At the r2SCAN level, hexagonal Ga₂Ni₇Ge₂ [P6̄m2] shows a real part of the dielectric function at 633 nm of -4.9 and an imaginary relative permittivity (2nk) at 633 nm of 13.